Computed values

Ba23Sr6CuO30 in #1 by PBE0 → volume 20 Å³ per atom
Mg4NbRh4Ga in #166 by r2SCAN → volume 15 Å³ per atom